First-principles data

r2SCAN+rVV10 gives the PdTcHf2 (2 1 1) surface (Fm-3m) a work function of 3.81 eV. r2SCAN predicts that the AlCuNi6 (1 1 1) surface (P4/mmm) has a work function of 4.59 eV. r2SCAN predicts that the Mn2MoB4 (1 1 2) surface (Immm) has a work function of 4.75 eV. r2SCAN predicts that the Al4Ca (1 1 2) surface (I4/mmm) has a work function of 3.98 eV. r2SCAN+D4 gives the As3TeSe2 (0001) surface (P-3m1) a work function of 4.01 eV. r2SCAN+rVV10 gives the Zr3Ge (1 3 0) surface (P42/n) a work function of 3.38 eV. r2SCAN+rVV10 predicts that the Ho3CBi (1 1 0) surface (Pm-3m) has a work function of 3.02 eV. r2SCAN gives the MoVTi3 (1 2 -3) surface (P21/m) a work function of 3.44 eV.